Simulation summary

DD-PBE0 on HSE06 geometries gives the (V_N + Ca_Al) complex in wurtzite aluminium nitride (P6₃mc, no. 186) (charge -1, spin 1/2, about C1 symmetry, nucleus: N with 4 Al at 1.86 to 1.91 Å, 4.91 Å from the atom with the most spin) an isotropic part of the nitrogen-14 hyperfine tensor of 22.6 MHz, a dipolar hyperfine coupling T of ¹⁴N (A∥ = A_iso + 2T) of 2.29 MHz, a ¹⁴N quadrupole coupling constant e²qQ/h of 0.15 MHz and a site spin magnetisation (Voronoi-cell integration) of 0.053 electrons.
PBEsol on HSE06 geometries predicts that the (V_B + C_N) complex in c-boron nitride (charge 0, spin 1, about C3v symmetry, nucleus: N with 3 B at 1.53 Å, with the most spin, mean of 3 alike) has an isotropic part of the nitrogen-14 hyperfine tensor of 17.8 MHz, a dipolar hyperfine coupling T of ¹⁴N (A∥ = A_iso + 2T) of 12.3 MHz, a ¹⁴N quadrupole coupling constant e²qQ/h of 1.48 MHz and a site spin magnetisation (Voronoi-cell integration) of 0.473 electrons.
r2SCAN on HSE06 geometries gives the (Fe_Ga + As_N) complex in wurtzite gallium mononitride (charge +1, spin 2, about C3v symmetry, nucleus: N with 1 Fe at 1.91 Å and 3 Ga at 1.95 to 1.98 Å, 1.91 Å from the atom with the most spin, mean of 3 alike) (remark: may be spin-contaminated; in a test radical the isotropic part was over 25% off the all-electron value) an isotropic part of the nitrogen-14 hyperfine tensor of 5.16 MHz and a dipolar hyperfine coupling T of ¹⁴N (A∥ = A_iso + 2T) of 0.83 MHz.